Task: estimate the rev-vdW-DF2 + harmonic transition-state theory result for inward diffusion of S at the Rh(111) surface (1.8 S atoms/nm², from its most stable site up to 2.15 Å deep to that 2.15 to 4.3 Å deep) (remark: not checked against measurements; a host atom moved far off its site; rough, as the saddle is mainly a motion of other atoms; the saddle leads to a state with a displaced host atom).
Answer: log₁₀(k/s⁻¹) at 200 °C -17.4, log₁₀(k/s⁻¹) at 300 °C -12.1 and log₁₀(k/s⁻¹) at 400 °C -8.4